Calculated properties

[HISS] ZnO (R3m), (11-20) surface, 9.7 Å film: theoretical Eg (direct) = 3.697 eV; vs experimental value: bulk ZnO (P63mc): band gap 3.4 eV (298 K)
[PBEsol] Ge5Si3 (Pm), Ga substituting for Si (site 2 of 3), 1 in 24: theoretical gap between the highest occupied and lowest unoccupied levels = 0.000 eV
[PBEsol] LaNiRhSi₂ (I-4m2), Cu_Ni, 1 out of 5: substitutional energy = 0.60 eV
[r2SCAN+SOC] Ag₂BiSbSe₄ (Imma) (remark: doubtful: it includes the strain energy of another functional's geometry): E_f = -0.22 eV/atom
[DD-RSH-CAM] AlB₅N₆ (C2), In_B (site 2 of 3), 1 out of 20: theoretical largest Eg near the Fermi energy = 5.684 eV, theoretical gap between the highest occupied and lowest unoccupied levels = 5.684 eV
[HSE06] (11-20) Bi₂Cs₂HgRb₂ surface (R-3m), 12.7 Å thick film: ⟨dNN⟩ = 3.342 Å, slab thickness d between the centres of the outermost atoms = 10.06 Å, min. internuclear distance = 2.756 Å
[r²SCAN] (10-11) Co₆Si₆Ti surface (P6/mmm), 7.3 Å thick film (remark: doubtful): work function = 4.88 eV
[r²SCAN] VCl2I (Cmcm): average DOS within approximately ±0.4 eV of the Fermi level = 0.403 states/eV per atom, degree of spin polarisation around EF = 99.64 %, maximum local spin moment = 1.870 μ_B
[r²SCAN] stannite Cu2ZnSiTe4 (I-42m), Mo substituting for Si, 1 in 5: total spin moment per cell = 2 μ_B, maximum local spin moment = 1.631 μ_B
[r2SCAN+SOC] V6IrAu (Pm-3), neutral B interstitial, 32-atom cell: average DOS within approximately ±0.4 eV of the Fermi level = 0.971 states/eV per atom
[r²SCAN] La2SbTe3 (P4/nmm), (100) surface, 11.1 Å film: surface energy σ = 0.75 J/m2
[HSE06] (11-20) CsP₂RbZn₂ surface (P-3m1), 4.1 Å thick film: electron affinity = 1.22 eV
[PBEsol] (110) Pt₄V surface (I4/m), 13.0 Å thick film: average DOS within approximately ±0.2 eV of the Fermi level = 1.250 states/eV per atom
[r²SCAN] Au₂CuPd₅ (I4/mmm), neutral Pd_Au, 32-atom simulation cell, with respect to the elemental phases: E_f = 0.31 eV
[PBEsol] (111) L12 Fe₃Ge surface, 6.2 Å thick film: maximum local spin moment = 2.223 μ_B
[HSE06] GeSi₂ (Fmmm), As_Ge (next to 2 Ge and 2 Si), 1 out of 12: substitutional energy = 0.47 eV
[PBEsol] As₂BaNiV (I-4m2): total magnetic moment per atom = 0.20 Bohr magnetons per atom
[HISS+SOC] CuSTeY (P2₁/c): me* = 0.47 m_e
[HSEsol] (11-20) AsScTeY surface (R3m), 4.0 Å thick film: average DOS within approximately ±0.2 eV of the Fermi level = 0.526 states/eV per atom
[PET-OMAD-S (machine-learned potential)] Ag₂LaZn (R-3m): elastic stiffness constant C44 = 18.62 GPa, isotropic Poisson ratio (VRH) = 0.364, aggregate compressional wave velocity VP = 3.366 km/s, vt (polycrystal) = 1.558 km/s, θD^el = 186.2 K
[r²SCAN] PdPt₄RhTa₆ (I4/mmm): mass per unit volume = 17.93 g/cm3, ⟨dNN⟩ = 2.806 Å, unit-cell edge length a = 3.969 Å, lattice parameter c = 24.41 Å, mean interatomic distance between rhodium and its 12 nearest neighbouring atoms = 2.810 Å, mean interatomic distance between palladium and its 12 nearest neighbouring atoms = 2.810 Å
[HSE06] Al₄Ba₂GaSi₃ (P-4m2), neutral Ga_Al (site 2 of 3), supercell size: 30 atoms: average DOS within approximately ±0.4 eV of the Fermi level = 0.290 states/eV per atom
[r2SCAN+D3(BJ)] Rh₄SiSnZn₂ (P4/mmm), Bi_Sn, 1 out of 4: substitutional energy = 1.73 eV
[r2SCAN+SOC] (11-20) GeRh₂SiZn₄ surface (P-6m2), 4.1 Å thick film: theoretical band gap Eg = 0.00 eV